Calculated properties

| formula | space group | case | theory | remark | result | measured |
|---|---|---|---|---|---|---|
| hexagonal CCrNRu | P-6m2 | same cell size and shape as RuMoCN | PW91 | doubtful | DOS near E_F (about ±0.2 eV) 0.728 states/eV per atom | - |
| monoclinic AlGaS6Sc2 | Cm | - | SevenNet-l3i5+D3(BJ) (machine-learned potential) | - | G_Hill 28.83 GPa; Hill Young's modulus E_H 75.69 GPa; Poisson's ratio (Hill) 0.313; speed of sound (longitudinal, polycrystalline) 5.763 km/s; speed of sound (shear waves, polycrystal) 3.008 km/s; Debye characteristic temperature from elastic data 370.7 K | - |
| cubic GaMnNi2 | Fm-3m | - | LDA (VWN) | - | DOS near E_F (about ±0.2 eV) 0.707 states/eV per atom; average Fermi velocity 4.147 10⁵ m/s; electron spin polarization in an energy window around E_F -31.88 %; largest local spin magnetic moment μ_spin 3.268 μB | ordered moment = 3.84 μB (L2_1 austenite, for Mn, neutron diffraction) |
| tetragonal InPb4PdY2 | P4/mmm | - | GGA-PBEsol | - | DOS near E_F (about ±0.2 eV) 0.505 states/eV per atom | - |
| In2Ga2Sb3P | R3m | +4.5% uniaxial strain along [11-20] | PET-OMAD-S (machine-learned potential) | - | volume 29.6 Å3/atom | - |
| tetragonal BInSb2 | P-4m2 | - | PET-OMat-S (machine-learned potential) | - | formation enthalpy 0.37 eV/atom | - |
| tetragonal InN5Sc4 | I4/m | - | PET-OMat-S+D3(BJ) (machine-learned potential) | - | G_Hill 139.1 GPa; Hill Young's modulus E_H 338.7 GPa; elastic stiffness c11 376.2 GPa; elastic stiffness c12 110.2 GPa; elastic stiffness c13 113.5 GPa; elastic stiffness c33 372.9 GPa | - |
| tetragonal Cd2Co3N2Ni3 | P4mm | - | LDA | doubtful: it includes the strain energy of another functional's geometry | energy relative to the ordered Pmmm structure -6.103 meV atom⁻¹ | - |